Computed values

compound, space group, case, functional, remark, ΔEf [eV]
Pt₄SSe₂Te₅, "P3m1, #156", "neutral Pt vacancy (site 2 of 4), supercell size: 36 atoms, reference: pure elements", LDA, doubtful: it includes the strain energy of another functional's geometry, 1.89
Mo2S3Se, Pmc21, "neutral Cu interstitial, 24-atom cell, from the pure elements", r2SCAN, doubtful: it includes the strain energy of another functional's geometry, 1.27
Cd₄Hg₃ZnS₈, "Pm, #6", "neutral Hg vacancy (site 1 of 3), supercell size: 32 atoms, reference: pure elements", PBEsol, -, 2.66
KAgCl3, C2/c, "neutral Cl vacancy (2-fold site), 30-atom cell, from the pure elements", r2SCAN, doubtful, 1.13
YPt3P, I4mm, "neutral Y-on-Pt antisite (12-fold site), 25-atom cell, from the pure elements", WC, doubtful: it includes the strain energy of another functional's geometry, -0.15
Cu₂GeTe₃, "Fdd2, #43", "neutral Te vacancy (site 3 of 3), supercell size: 24 atoms, reference: pure elements", PBEsol+D3(BJ), doubtful: it includes the strain energy of another functional's geometry, 1.77
Y₂Ir₃PtSi₄, "P4̄m2, #115", "neutral Y vacancy, supercell size: 30 atoms, reference: pure elements", MACE-MPA-0 (machine-learned potential), -, 4.06
Mg₂MnSe₃, "Cm, #8", "neutral Mn vacancy, supercell size: 30 atoms, reference: pure elements", PET-OMat-S (machine-learned potential), not the ground state, 2.42
Zr₂CoSi, "Pmc2₁, #26", "neutral Zr vacancy (next to 4 Co and 3 Si), supercell size: 32 atoms, reference: pure elements", PBEsol, -, 4.16
Cu₈In₃Sn, "P3m1, #156", "neutral In vacancy (next to 12 Cu, 1 In and 3 Sn), supercell size: 36 atoms, reference: pure elements", r2SCAN, -, 0.19
WPt3, Pmmn, "neutral Pt vacancy (site 2 of 2), 32-atom cell, W-rich", PET-OMat-S (machine-learned potential), -, 1.43
Zr2IrCo, R-3m, "neutral Zr vacancy, 32-atom cell, from the pure elements", GAM, doubtful: it includes the strain energy of another functional's geometry, 3.92
Cu₉Al₄, "P4̄3m, #215", "neutral Cu vacancy (site 4 of 6), 52-site supercell, μ_Al at the Al-rich limit", LDA, doubtful, 0.57
Mg₂CuAs₂O₈, "P1̄, #2", "neutral O vacancy (site 4 of 4), supercell size: 26 atoms, reference: pure elements", PBEsol, -, 2.87
K2WCl4Br2, I4/m, "neutral W-on-Br antisite, 36-atom cell, from the pure elements", r2SCAN, -, 5.91
Ca₂YAu₃, "Cmmm, #65", "neutral Ca vacancy, supercell size: 24 atoms, reference: pure elements", PBEsol, -, 1.67